DFT results

BiK2Li4Sb in No. 25, -0.75% uniaxial strain along [001] / r²SCAN / lowest optical phonon at the zone centre (negative if imaginary) 64.51 cm⁻¹
Ag4SbSn in No. 99 / HISS / volume 20.9 Å³/atom
CoSi2WZr in No. 22 / r²SCAN+rVV10 / density of states within about 0.4 eV of the Fermi level 0.598 states/eV per atom / spin polarisation near the Fermi level -15.58 % / largest spin moment on one atom 1.570 μB
BaF4Ge in No. 38 / RPA@r²SCAN / formation energy -3.04 eV/atom
C2Ga2Ti3V in No. 156 / GGA-PBEsol / lowest optical phonon at the zone centre (negative if imaginary) 94.92 cm⁻¹ / resistivity from phonons at 300 K (in the basal plane) 23.73 μΩ cm / resistivity from phonons at 300 K (along c) 51.05 μΩ cm / electrons' mean free path at 300 K 9.657 nm
LiNaSe in No. 216 / GGA-PBEsol / volume 22.0 Å³/atom
LaCuAl2Ga in I4mm / GGA-PBEsol / calculated band gap 0.00 eV
Mg4Se5Zn in No. 166 / LAK (remark: doubtful: it includes the strain energy of another functional's geometry) / formation energy -1.14 eV/atom
Cd2Se3TeZn2 in No. 6 / r²SCAN / formation energy -0.72 eV/atom
CdHgSe4Zn2 in No. 8 / GGA-PBEsol / bulk modulus 57 GPa
RuPt in P4/mmm, on the lattice of FePt / r²SCAN / density of states within about 0.2 eV of the Fermi level 1.261 states/eV per atom / mean Fermi velocity 5.205 10⁵ m/s
Cd3Hg3Se5Te in P3m1 / PET-MAD-S 1.6 (machine-learned potential) / lowest optical phonon at the zone centre (negative if imaginary) 15.15 cm⁻¹
Ag4Pd4Pt in No. 139 / PET-OMat-S (machine-learned potential) / lowest optical phonon at the zone centre (negative if imaginary) 95.29 cm⁻¹
CaBiO3 in R3, at 5 GPa / r²SCAN+D3(BJ)-ATM / volume 14.0 Å³/atom
Co2AgAl2 in C2/m / HSE / calculated band gap 0.00 eV
CdHg2In3O3Sb3 in No. 8 / GGA-PBEsol / bulk modulus 24 GPa